Simulation summary

Formula; Space group; System; Method; Result
Ba₂H₃I; No. 164; neutral vacancy on the I sublattice, relative to the pure elements, supercell of 24 atoms; GGA-PBEsol; defect formation energy 3.75 eV
PbClBr; No. 62; Sn replacing Pb, 1 out of 8; r²SCAN; substitution energy 0.81 eV